Simulation summary

ZnGePAs (space group R3m) (at 2 GPa) was studied in PET-OMat-S (machine-learned potential) (remark: without LO-TO splitting), where its ω_max(Γ) equals 368 1/cm.